Computed values

Within HSE06, SiTe₂ (Pa-3, cubic) (remark: doubtful: it includes the strain energy of another functional's geometry) is found to have a relative energy (octahedral 1T polymorph taken as zero) of 217.9 meV atom⁻¹.